| Crystal | Symmetry | Method | Result |
|---|---|---|---|
| maricite-type NaMnPO4 | - | r²SCAN+U | conduction-band effective mass along c 0.49 m₀; electron effective mass m_e* along the a direction 0.50 m₀; effective electron mass in the b direction 0.52 m₀ |
| HgWO3F2 | P21/m | r²SCAN | cell volume per atom 15.3 Å³ per atom |